Simulation summary

| Formula | Space group | Case | Theory | Remark | Result |
|---|---|---|---|---|---|
| Al2ZrTi | P4mm | - | PBEsol+DMFT | - | largest screened d-shell local moment in the paramagnetic phase 0.228 Bohr magnetons; largest equal-time local magnetic moment of any d shell 1.661 Bohr magnetons; quasiparticle mass renormalization 1.123 |
| Zn2TiO4 | P-3m1 | - | PBEsol+DMFT | - | largest screened d-shell local moment in the paramagnetic phase 0.000 Bohr magnetons; largest equal-time local magnetic moment of any d shell 1.224 Bohr magnetons |
| ramsdellite titania | - | fixed ZrO2 cell | PBEsol+DMFT | - | largest screened d-shell local moment in the paramagnetic phase 0.000 Bohr magnetons; largest equal-time local magnetic moment of any d shell 1.167 Bohr magnetons |
| TiSiC2 | P6_3mc | - | PBEsol+DMFT | - | largest screened d-shell local moment in the paramagnetic phase 0.018 Bohr magnetons; largest equal-time local magnetic moment of any d shell 1.458 Bohr magnetons |
| CoPd | P4/mmm | - | PBEsol+DMFT | not the ground state | largest screened d-shell local moment in the paramagnetic phase 1.873 Bohr magnetons; largest equal-time local magnetic moment of any d shell 1.981 Bohr magnetons |
| MnCoZn4 | P4/mmm | under uniaxial strain of -1% in the [100] direction | PBEsol+DMFT | - | largest screened d-shell local moment in the paramagnetic phase 2.766 Bohr magnetons; largest equal-time local magnetic moment of any d shell 3.082 Bohr magnetons |
| IrRh | P4/mmm | - | PBEsol+DMFT | - | largest screened d-shell local moment in the paramagnetic phase 0.091 Bohr magnetons; largest equal-time local magnetic moment of any d shell 1.304 Bohr magnetons; quasiparticle mass renormalization 1.092 |
| W3Cr | Pm-3n | - | PBEsol+DMFT | - | largest screened d-shell local moment in the paramagnetic phase 0.202 Bohr magnetons; largest equal-time local magnetic moment of any d shell 1.998 Bohr magnetons; quasiparticle mass renormalization 1.132 |
| HfVO4 | I4_1md | - | PBEsol+DMFT | - | largest screened d-shell local moment in the paramagnetic phase 0.915 Bohr magnetons; largest equal-time local magnetic moment of any d shell 1.547 Bohr magnetons; quasiparticle mass renormalization 3.241 |
| RuAl (ruthenium aluminide) | P2_13 | - | PBEsol+DMFT | - | largest screened d-shell local moment in the paramagnetic phase 0.166 Bohr magnetons; largest equal-time local magnetic moment of any d shell 1.450 Bohr magnetons; quasiparticle mass renormalization 1.238 |
| BiCrO3 (bismuth chromite) | R-3c | - | PBEsol+DMFT | not the ground state | largest screened d-shell local moment in the paramagnetic phase 2.876 Bohr magnetons; largest equal-time local magnetic moment of any d shell 3.024 Bohr magnetons |
| TiCuAl2 | P4/mmm | - | PBEsol+DMFT | - | largest screened d-shell local moment in the paramagnetic phase 0.160 Bohr magnetons; largest equal-time local magnetic moment of any d shell 1.675 Bohr magnetons; quasiparticle mass renormalization 1.142 |
| Rb2VI3F | Immm | on the lattice of K2VI3F | PBEsol+DMFT | - | largest screened d-shell local moment in the paramagnetic phase 2.988 Bohr magnetons; largest equal-time local magnetic moment of any d shell 3.044 Bohr magnetons |
| Hf2TiS6 | P-3m1 | -1% isotropic strain within the (0001) plane | PBEsol+DMFT | - | largest screened d-shell local moment in the paramagnetic phase 0.040 Bohr magnetons; largest equal-time local magnetic moment of any d shell 1.425 Bohr magnetons |
| MnGaGe | P4/nmm | -1.2% isotropic strain within the (100) plane | PBEsol+DMFT | - | largest screened d-shell local moment in the paramagnetic phase 2.284 Bohr magnetons; largest equal-time local magnetic moment of any d shell 2.820 Bohr magnetons |
| MoVSe4 | P-6m2 | - | PBEsol+DMFT | - | largest screened d-shell local moment in the paramagnetic phase 0.584 Bohr magnetons; largest equal-time local magnetic moment of any d shell 1.865 Bohr magnetons; quasiparticle mass renormalization 1.588 |